Calculated properties

Ag₉Ga₂Sn (P4/mmm)
functional: DFT-r2SCAN
volume: 17.6 Å³/atom

Sr₂Pd₃InSb₄ (P4̄m2)
functional: r2SCAN+rVV10
volume: 24.3 Å³/atom

C₇H₁₉IN₂ (P2₁)
functional: r2SCAN+rVV10
energy above hull: 52 meV/atom
cohesive energy: 4.01 eV/atom
density: 1.62 g/cm³
formation energy with spin-orbit coupling: -0.234 eV/atom

TiNb₁₁ (Cmmm)
functional: DFT-r2SCAN
interband ε2 (3 eV): 18
interband ε2 (5 eV): 17